Computed values

Within r2SCAN, an O atom (bonded to 1 In and 3 Zn; 2.89 Å from the defect) at an O vacancy holding two H (charge 0; as two H on metals; the missing O was bonded to 4 Zn; nearest metals Zn at 1.7 Å, Zn at 2.0 Å, Zn at 2.5 Å, Zn at 3.1 Å and Zn at 3.4 Å) in amorphous indium zinc oxide with an atomic In:Zn ratio of 1:3 (remark: such values missed their lab check; a learned potential made the glass; includes a lasting rearrangement of the glass) is found to have a quadrupole coupling C_Q of ¹⁷O of 2.98 MHz and a field-gradient asymmetry η of 0.12.
N_i migration in osmium (No. 194) (along [001], the fastest diffusion direction) was studied in PBEsol + harmonic transition-state theory on rescaled r2SCAN geometries and vibrations (remark: the same calculation in r2SCAN missed its lab check on diffusivities; reaching this path from the most stable site may cost more), where its log10 of the diffusivity in m²/s (100 °C) equals -21.8, its log10 of the diffusivity in m²/s (400 °C) equals -14.9, its log10 of the diffusivity in m²/s (800 °C) equals -11.8, its activation energy of diffusion (Arrhenius slope at 400 °C) equals 1.14 eV and its log10 of the diffusion prefactor D0 in m²/s (400 °C) equals -6.4.